Simulation summary

| Compound | Case | Functional | Remark | ΔH_rxn(298 K) [eV] |
|---|---|---|---|---|
| reaction IrCp(CO)2(g) + 5 O2(g) → Ir(s) + 5 CO2(g) + 2 CO(g) + 5/2 H2(g) | - | ωB97M(2) with measured sublimation enthalpies | the same calculation in ωB97M-V missed its lab check | -19.87 |
| reaction Ru(C6H6)(chd)(g) + 12 NH3(g) → Ru(s) + 12 HCN(g) + 19 H2(g) | chd: 1,3-cyclohexadiene | ωB97M(2) with measured sublimation enthalpies | the same calculation in ωB97M-V missed its lab check | 20.46 |